Computed values

[r2SCAN] LuFe3B2 [No. 191]: energy of formation = -0.27 eV/atom